DFT results

| crystal | symmetry | functional | shear modulus (Hill average) [GPa] | Young's modulus (Hill average) [GPa] | elastic constant C11 [GPa] | elastic constant C12 [GPa] | elastic constant C13 [GPa] | elastic constant C33 [GPa] |
|---|---|---|---|---|---|---|---|---|
| Cd$_{2}$Zn$_{2}$S$_{3}$Se | P3m1 | MACE-MPA-0 (machine-learned potential) | 19.89 | 53.21 | 82.23 | 42.58 | 34.39 | 106.1 |